Si3Ge3N8 [Pm], +0.5% biaxial strain in the (001) plane
functional: DFT-LDA
mean electron mass: 0.43 m_e

ottemannite ditin trisulfide [Pnma], (010) in-plane biaxial strain of +3%
functional: rVV10
mean electron mass: 0.82 m_e